r2SCAN predicts that an O atom (bonded to 1 In, 1 Ga and 1 Zn; 3.08 Å from the defect) at an O vacancy with one H 4.2 Å away (charge -1; as H on metal; the missing O was bonded to 2 In, 1 Ga and 1 Zn; the metals nearest to the vacant site are In at 1.6 Å, In at 2.0 Å, Zn at 2.2 Å, Ga at 3.3 Å and Ga at 3.4 Å) in amorphous InGaZnO₄ (a-InGaZnO₄) (remark: not checked against measurements; a learned potential made the glass; metals trap two of the electrons, and in HSE06 such forms are almost never as stable as charge +1; without the cell's charged background, about 0.2 eV higher per unit of positive charge; with the core hole its sign may differ) has an initial-state O 1s core-level binding energy shift relative to the O average in the defect-free film of -0.62 eV and a ΔEB(O 1s, initial state) with respect to the same site in the defect-free cell of -0.13 eV.

r2SCAN predicts that an O atom (bonded to 1 In and 2 Ga; 3.37 Å from the defect) at interstitial H (charge +1; as a hydroxyl; nearest metals Ga at 2.6 Å, Ga at 2.6 Å, In at 2.7 Å, Zn at 2.8 Å and Ga at 2.8 Å) in amorphous 2:3:1 indium-gallium-zinc oxide (remark: not checked against measurements; a learned potential made the glass; includes a lasting rearrangement of the glass; without the cell's charged background, about 0.2 eV higher per unit of positive charge; with the core hole its sign may differ) has an initial-state O 1s core-level binding energy shift relative to the O average in the defect-free film of -0.64 eV and a ΔEB(O 1s, initial state) with respect to the same site in the defect-free cell of -0.03 eV.

r2SCAN gives an O atom (bonded to 3 In; 3.66 Å from the defect) at an O vacancy with one H 2.7 Å away (charge -1; as H on metal; the missing O was bonded to 1 In, 1 Ga and 1 Zn; the metals nearest to the vacant site are Zn at 1.8 Å, In at 1.8 Å, In at 2.8 Å, In at 2.9 Å and Ga at 3.1 Å) in amorphous 4:2:3 indium-gallium-zinc oxide (remark: not checked against measurements; a learned potential made the glass; metals trap two of the electrons, and in HSE06 such forms are almost never as stable as charge +1; without the cell's charged background, about 0.2 eV higher per unit of positive charge; with the core hole its sign may differ) an initial-state O 1s core-level binding energy shift relative to the O average in the defect-free film of -0.64 eV and a ΔEB(O 1s, initial state) with respect to the same site in the defect-free cell of -0.27 eV.

r2SCAN gives an O atom (bonded to 2 In and 2 Zn; 3.40 Å from the defect) at interstitial H (charge -1; as H on metal; nearest metals Zn at 1.7 Å, In at 1.9 Å, Zn at 2.6 Å, In at 3.2 Å and In at 3.3 Å) in amorphous In-Ga-Zn oxide (In:Ga:Zn = 5:1:3) (remark: not checked against measurements; a learned potential made the glass; usually not the lowest form at this charge; includes a lasting rearrangement of the glass; without the cell's charged background, about 0.2 eV higher per unit of positive charge; with the core hole its sign may differ) an initial-state O 1s core-level binding energy shift relative to the O average in the defect-free film of -0.26 eV and a ΔEB(O 1s, initial state) with respect to the same site in the defect-free cell of 0.02 eV.

r2SCAN predicts that an O atom (bonded to 3 In; to 4 In without the defect; 2.73 Å from the defect) at an O vacancy holding one H (charge -1; as H on metal; the missing O was bonded to 4 In; nearest metals In at 1.7 Å, In at 2.3 Å, In at 2.4 Å, In at 2.7 Å and In at 3.2 Å) in amorphous InGaO_x (In/Ga = 3/1) (remark: not checked against measurements; a learned potential made the glass; it may ionize in a larger cell; metals trap two of the electrons, and in HSE06 such forms are almost never as stable as charge +1; without the cell's charged background, about 0.2 eV higher per unit of positive charge; with the core hole its sign may differ) has an initial-state O 1s core-level binding energy shift relative to the O average in the defect-free film of 0.10 eV and a ΔEB(O 1s, initial state) with respect to the same site in the defect-free cell of -0.26 eV.

r2SCAN gives an O atom (bonded to 1 Ga and 2 Zn; 3.77 Å from the defect) at interstitial H (charge +1; as a hydroxyl; nearest metals Ga at 2.5 Å, Zn at 2.6 Å, Ga at 3.2 Å, Zn at 3.3 Å and Ga at 3.3 Å) in amorphous GaZnO_x (Ga/Zn = 2/1) (remark: not checked against measurements; a learned potential made the glass; includes a lasting rearrangement of the glass; without the cell's charged background, about 0.2 eV higher per unit of positive charge; with the core hole its sign may differ) an initial-state O 1s core-level binding energy shift relative to the O average in the defect-free film of 0.13 eV and a ΔEB(O 1s, initial state) with respect to the same site in the defect-free cell of -0.08 eV.

r2SCAN predicts that an O atom (bonded to 3 In; 2.93 Å from the defect) at two interstitial H from a split H2 (charge 0; as one H on metal and a hydroxyl; the metals nearest to either H are Zn at 1.6 Å, Zn at 1.7 Å, In at 2.6 Å, Zn at 2.6 Å and In at 2.6 Å) in amorphous In-Zn oxide (In:Zn = 2:1) (remark: not checked against measurements; a learned potential made the glass; with the core hole its sign may differ) has an initial-state O 1s core-level binding energy shift relative to the O average in the defect-free film of -0.26 eV and a ΔEB(O 1s, initial state) with respect to the same site in the defect-free cell of 0.14 eV.

r2SCAN predicts that an O atom (bonded to 1 Ga and 2 Zn; to 1 Ga and 3 Zn without the defect; 3.26 Å from the defect) at interstitial H (charge -1; as H on metal; nearest metals Zn at 1.7 Å, Zn at 1.7 Å, Ga at 2.9 Å, Zn at 3.1 Å and Ga at 3.4 Å) in amorphous 1:3:6 indium-gallium-zinc oxide (remark: not checked against measurements; a learned potential made the glass; usually not the lowest form at this charge; without the cell's charged background, about 0.2 eV higher per unit of positive charge; with the core hole its sign may differ) has an initial-state O 1s core-level binding energy shift relative to the O average in the defect-free film of 0.06 eV and a ΔEB(O 1s, initial state) with respect to the same site in the defect-free cell of -0.40 eV.